First-principles data

Crystal & Symmetry & Case & Theory & Remark & Work function [eV] \\
\hline
IrF$_{4}$ & Fdd2 & (010)-oriented surface, 16.7 Å film & PBEsol & - & 7.25 \\
Sn$_{3}$CuO$_{4}$ & - & oxygen-site fluorine (FO) (next to 4 Sn) in a sheet, 1 in 16 & r2SCAN & doubtful & 4.42 \\
Ti3AsSe3 & P63/m & (0001) surface, 5.3 Å film & r2SCAN & - & 4.59 \\
SrRh$_{2}$Zn$_{2}$ & I4/mmm & (100)-oriented surface, 6.4 Å film & r2SCAN+D3(BJ)-ATM & - & 3.96 \\
Mn$_{4}$Co$_{3}$Ni & I4/mmm & (100)-oriented surface, 4.0 Å film & HSE12 & - & 3.86 \\
CuGe & P63/mmc & (10-10) surface, 13.1 Å film & LDA & - & 4.63 \\
Sc5AsTe5 & C2/m & (100) surface, 12.0 Å film & r2SCAN & - & 3.93 \\
ScNi$_{2}$P$_{2}$ & I4/mmm & (100)-oriented surface, 5.6 Å film & HSE03 & - & 4.34 \\
Pt5Al & C2/m & (100) surface, 5.7 Å film & BEEF-vdW & - & 5.56 \\
Ag$_{2}$Al & C2/m & (100)-oriented surface, 19.8 Å film & OFR2 & - & 4.26 \\
ordered Ba$_{0.5}$Ca$_{0.5}$CuSi & P-3m1 & (11-20)-oriented surface, 8.2 Å film & vdW-DF3-opt1 & - & 3.52 \\
BaCa$_{6}$ & R-3 & (10-10)-oriented surface, 9.5 Å film & r2SCAN & - & 2.71 \\
CrAu8Ag2 & P-1 & (100) surface, 9.8 Å film & HISS & not the ground state & 4.78 \\
Ta$_{2}$Mo$_{3}$S$_{10}$ & - & neutral molybdenum on the tantalum site (MoTa) (site 2 of 2) in a sheet, 30-atom cell & r2SCAN+D3(BJ)-ATM & - & 6.03 \\
CaPdPtGe$_{2}$ & P4/nmm & (100)-oriented surface, 8.6 Å film & HSE06 & - & 4.11 \\
NiAu2Zn & - & (110) film, about 8 Å thick, with Ag for the outermost Au & PBEsol & - & 4.59 \\
ordered W$_{1.5}$Mo$_{0.5}$Cr & P4/mmm & (110)-oriented surface, 6.5 Å film & r2SCAN+rVV10 & - & 4.96 \\
Fe2Ir & C2/m & (100) surface, 16.7 Å film & PBEsol & - & 4.65 \\
CaMgYZn & - & thin (110)-oriented layer, about 10 Å thick, with Li for the outermost Ca & HSE06 & doubtful: this k-mesh is coarse for a metal & 3.28 \\
ZrRuAl & P-62m & (10-10)-oriented surface, 8.4 Å film & r2SCAN+SOC & - & 3.81 \\
RhNi & I4$_{1}$/amd & (100)-oriented surface, 9.0 Å film & HSEsol & doubtful: the cells may be in different spin or electronic states, so their differences needn't come from the stated change & 5.19 \\
Ti$_{2}$TaSb & P4/mmm & (110)-oriented surface, 9.7 Å film & SOGGA & - & 4.30 \\
B19 WIr & - & (001)-oriented surface, 4.8 Å film & PBEsol & - & 5.22 \\
CoCuAl & P2$_{1}$/m & (100)-oriented surface, 15.4 Å film & r2SCAN+rVV10 & doubtful: the cells may be in different spin or electronic states, so their differences needn't come from the stated change & 4.46 \\